Calculations on the Mg2IrZn2(100) surface (C2/c) (film thickness 9.1 Å) with r2SCAN+D3(BJ) yield an electronic DOS in a window of about ±0.2 eV centered on the Fermi energy of 0.398 states/eV per atom.
Calculations on the Ba8AuIn2(001) surface (C2/m) (film thickness 7.6 Å) with PBEsol yield a specific surface energy of 0.5 J/m^2.
With HSE12s, we obtain for a neutral Rh-on-Pt antisite (Rh(Pt)) in Rh3Pt (P63/mmc) (24-site supercell) an electronic DOS in a window of about ±0.4 eV centered on the Fermi energy of 1.488 states/eV per atom.
With SevenNet-l3i5 (machine-learned potential), we obtain for LaMnSbO6 (P312) an elastic modulus C44 of 47.63 GPa, an isotropic Poisson ratio (VRH) of 0.333, a longitudinal sound speed in the polycrystalline material of 5.921 km/s, an aggregate shear-wave velocity VS of 2.966 km/s and a θD from the mean sound velocity of 414.8 K.
With PBEsol, we obtain for LaNi3Zn2 (Cmcm) (remark: without LO-TO splitting) an ω_max(Γ) of 309 1/cm.
Calculations on SrCaSCl2 (P2/m) with HSE06+D3(BJ) yield a K0 of 28 GPa.
Calculations on In at the Ga position (In(Ga)) (4-fold site) in Ca2Ag4ZnGa3 (C222) (on 1 of 9 sublattice sites) with HISS yield an electronic DOS in a window of about ±0.4 eV centered on the Fermi energy of 0.374 states/eV per atom.
With r2SCAN, we obtain for the AgAuSn(110) surface (F-43m) (film thickness 9.0 Å) (remark: doubtful) an electronic DOS in a window of about ±0.2 eV centered on the Fermi energy of 0.276 states/eV per atom.
Calculations on the (110) surface of BaSr3S4 (P4/mmm) (6.1 Å film) with r2SCAN yield a specific surface energy of 0.4 J/m^2.
With MACE-MPA-0 (machine-learned potential), we obtain for the (100) surface of NaIO3 (Pnma) (6.4 Å film) a specific surface energy of 0.4 J/m^2.
Calculations on the neutral Fe vacancy (V(Fe)) (site 1 of 4) in Fe4Co3PtNi2 (Amm2) (50-site supercell) with r2SCAN yield an electronic DOS in a window of about ±0.4 eV centered on the Fermi energy of 0.760 states/eV per atom, a near-EF spin polarization of -64.38 %, a net spin magnetic moment per cell of 88.68 μB and a largest on-site spin moment of 2.982 μB.
Calculations on a 2D form of BiSeBr with vdW-DF3-opt1 (remark: doubtful) yield an IP of 6.4 eV.
With PET-MAD-S 1.6 (machine-learned potential), we obtain for Al at the B position (Al(B)) in Nb5BSi3 (P63/mcm) (on 1 of 4 sublattice sites) a substitution energy of 2.3 eV.
With r2SCAN, we obtain for Al at the Ge position (Al(Ge)) in LaAg2SnGe (I4mm) (on 1 of 5 sublattice sites) an electronic DOS in a window of about ±0.4 eV centered on the Fermi energy of 0.283 states/eV per atom.
Calculations on Sr8Cu7Pd (Pmm2) (middle pair) with PBEsol yield an electronic DOS in a window of about ±0.4 eV centered on the Fermi energy of 0.597 states/eV per atom.
With TASK, we obtain for Mo at the Al position (Mo(Al)) in normal spinel MgAl2O4 (on 1 of 16 sublattice sites) (remark: doubtful: differences from other cells or methods may come from unequal k-meshes, smearings or other settings) a largest on-site spin moment of 2.600 μB.
With HSE06, we obtain for LaPtPdAl2 (P4/nmm) (remark: doubtful: it includes the strain energy of another functional's geometry) a formation energy per atom of -1.2 eV/atom.
Calculations on the Pd6Ge2Sb(10-10) surface (P-62m) (film thickness 12.3 Å) with HSE03 yield an electronic DOS in a window of about ±0.2 eV centered on the Fermi energy of 0.183 states/eV per atom.
With PBEsol, we obtain for the (010) surface of Tl2Cu2ZrS4 (C2/m) (3.7 Å film) a calculated lowest direct band-gap energy E_dir of 0.947 eV.
Calculations on YScAu2Ge2 (P3m1) with rev-vdW-DF2 (remark: doubtful: the average over energy may be far from the value at the Fermi level itself, and can even change the other way) yield an electronic DOS in a window of about ±0.4 eV centered on the Fermi energy of 0.418 states/eV per atom.
With r2SCAN+SOC, we obtain for Pb at the Zn position (Pb(Zn)) in chalcopyrite ZnSnAs2 (I-42d) (on 1 of 8 sublattice sites) (remark: doubtful: it includes the strain energy of another functional's geometry) a substitution energy of 2.1 eV.
With SevenNet-l3i5 (machine-learned potential), we obtain for a neutral N interstitial defect (N(i)) in VPt2Pd (P4/mmm) (supercell size: 32 atoms, reference: pure elements) a defect formation enthalpy ΔHf of 1.3 eV.
Calculations on a neutral Cu vacancy in Co2CuAl2 (I4/mmm) (25-atom cell, from the pure elements) with PBEsol yield a defect formation enthalpy ΔHf of 0.5 eV.
With PET-OMat-S (machine-learned potential), we obtain for Mo2Ru5 (R-3m) a K0 of 275 GPa.
Calculations on Ca3Ni4Sn4 (I-43m) with r2SCAN yield an electronic DOS in a window of about ±0.4 eV centered on the Fermi energy of 0.587 states/eV per atom.
Calculations on the (11-20) surface of Hf4GaSnN2 (P-6m2) (4.8 Å film) with HSE12s yield an electronic DOS in a window of about ±0.2 eV centered on the Fermi energy of 0.458 states/eV per atom.
With PBEsol, we obtain for Bi2AsTe (R-3m) (remark: without LO-TO splitting) an ω_max(Γ) of 138 1/cm.
With r2SCAN, we obtain for the ordered In0.5Ga0.5As0.25Sb0.75(11-20) surface (P3m1) (film thickness 6.6 Å) a specific surface energy of 0.4 J/m^2.
With HSE06, we obtain for ZrMoN2 (R-3) an electronic DOS in a window of about ±0.4 eV centered on the Fermi energy of 0.219 states/eV per atom.
Calculations on SnSb2Te4 (R-3m) with HLE17 yield a calculated widest band gap in the vicinity of the Fermi level of 0.587 eV and a calculated electronic gap between occupied and empty levels of 0.587 eV.
Calculations on Cs2PdTe2 (Pbam) with r2SCAN yield a lattice parameter along the a axis of 7.002 Å, a lattice parameter b of 13.43 Å and a c-axis length of 4.098 Å.
With HSE03, we obtain for Zr4Ni4LiAg (P4/m) an electronic DOS in a window of about ±0.4 eV centered on the Fermi energy of 0.564 states/eV per atom.